First-principles data

- Hf4GePN2 [P-6m2], (11-20) face, 6.6-Å-thick slab: r2SCAN+SOC (remark: doubtful: it includes the strain energy of another functional's geometry) E_surf 1.9 J/m²
- Zn6CuPtBa2 [R-3m], (11-20) face, 9.9-Å-thick slab: PET-OMat-S (machine-learned potential) E_surf 0.7 J/m²
- Al3InP2As2 [R3m], (11-20) face, 4.0-Å-thick slab: HSE12+SOC (remark: doubtful: it includes the strain energy of another functional's geometry) E_surf 0.7 J/m²
- LaTeO4F [C2/m], (0 1 0) face, 7.6-Å-thick slab: HISS (remark: doubtful: it includes the strain energy of another functional's geometry) E_surf 0.4 J/m²
- LaLi2NaP2 [P-3m1], (11-20) face, 6.4-Å-thick slab: optB88-vdW (remark: doubtful: it includes the strain energy of another functional's geometry) E_surf 1.1 J/m²
- CuPt-ordered GaInSb2, (11-20) face, 4.5-Å-thick slab: DFT (r2SCAN) E_surf 0.4 J/m²
- Pb4SnSe2Te3 [Imm2], (010) surface, 6.3 Å film: DFT-LDA (remark: doubtful: it includes the strain energy of another functional's geometry) E_surf 0.2 J/m²
- La3NPSb [P21/m], (0 0 1) face, 9.2-Å-thick slab: r2SCAN+SOC (remark: doubtful: it includes the strain energy of another functional's geometry) E_surf 0.6 J/m²
- GaTaO4 [C2/m], (001) surface, 12.8 Å film: hybrid DFT (HSE06) E_surf 0.4 J/m²
- GaCuZr4 [P4/mcc], (1 0 1) face, 8.1-Å-thick slab: optB88-vdW (remark: doubtful: it includes the strain energy of another functional's geometry) E_surf 1.8 J/m²
- YMg6Ca2 [P6/mmm], (11-20) face, 13.6-Å-thick slab: hybrid DFT (HSE06) (remark: doubtful: it includes the strain energy of another functional's geometry) E_surf 0.8 J/m²
- Cd2MgS3 [Cmc21], (0 1 0) face, 3.5-Å-thick slab: WC (remark: doubtful: it includes the strain energy of another functional's geometry) E_surf 0.4 J/m²
- AuCoBaP [P4/nmm], (1 0 0) face, 3.8-Å-thick slab: BEEF-vdW (remark: doubtful: it includes the strain energy of another functional's geometry) E_surf 0.8 J/m²
- Ti2HfScSb2 [I4mm], (1 0 0) face, 3.9-Å-thick slab: r2SCAN+SOC (remark: doubtful: it includes the strain energy of another functional's geometry) E_surf 1.6 J/m²
- L12 Co3Ti [Pm-3m], (3 1 1) face, 4.3-Å-thick slab: MEAM (force field) E_surf 2.6 J/m²
- AlGaHf [P4/nmm], (0 0 1) face, 14.0-Å-thick slab: hybrid DFT (HSE06) (remark: doubtful: it includes the strain energy of another functional's geometry) E_surf 1.6 J/m²